PbGeSn2S3Se (space group Pm) by DFT-PBEsol → unit cell dimension a 7.090 Å, length of lattice vector b 4.030 Å, c-axis lattice parameter 7.159 Å, D_calc 5.921 g cm⁻³, ⟨d_NN⟩ 2.705 Å, conventional unit cell angle β 108.3 deg